DFT results

crystal, space group, system, theory, remark, M_tot per cell [μB], largest atomic spin magnetic moment [μB]
trigonal InAl5N6, "P3m1, #156", "oxygen substituting for nitrogen (ON) (site 2 of 6), with 16.7% oxygen", LDA, doubtful, 0.099, 0.051